Within GFN1-xTB (tight binding), Ga5Al2SbAs6 (space group R3m) (+2% uniaxial strain along [11-20]) is found to have an average volume per atom of 24 Å3/atom.

Al2AsP (space group P-4m2) was studied in PBEsol, where its average volume per atom equals 22 Å3/atom.

Within HSE06, InGa2B2P5 (space group R3m) is found to have an average volume per atom of 18 Å3/atom.

Within PET-OMAD-S+D3(BJ) (machine-learned potential), Mg3STe2 (space group P-3m1) ((10-10) plane strained biaxially by +1%) is found to have an average volume per atom of 22 Å3/atom.

Mg2HgZnS4 (space group P3m1) (at 1 GPa) was studied in LDA, where its average volume per atom equals 22 Å3/atom.

Al2PSb (space group R3m) was studied in PBEsol, where its average volume per atom equals 25 Å3/atom.

BePbPAs (space group I212121) was studied in PBEsol, where its average volume per atom equals 22 Å3/atom.

Within r²SCAN, BaZn2N2 (space group P-3m1) is found to have an average volume per atom of 15 Å3/atom.

Within r2SCAN+D3(BJ)+SOC, Ti3VC2P2 (space group P3m1) is found to have an average volume per atom of 12 Å3/atom.

B2NP (space group P-4m2) (+1.2% biaxial strain in the (110) plane) was studied in PET-OMat-S (machine-learned potential), where its average volume per atom equals 9 Å3/atom.

Within MACE-MPA-0 (machine-learned potential), Sc4GeSe2S (space group P2/m) is found to have an average volume per atom of 20 Å3/atom.

Within HSE06, Ca2PbWO6 (space group C2/m) is found to have an average volume per atom of 14 Å3/atom.

Within r²SCAN, Fr3ScF6 (space group I4/m) is found to have an average volume per atom of 23 Å3/atom.

La4O (space group Pm-3m) was studied in r²SCAN, where its average volume per atom equals 28 Å3/atom.

Within PET-MAD-S 1.6 (machine-learned potential), Ru3LiSi2 (space group P4/mmm) is found to have an average volume per atom of 12 Å3/atom.

Si2Se3S (space group C2) was studied in PET-OMAD-S (machine-learned potential), where its average volume per atom equals 24 Å3/atom.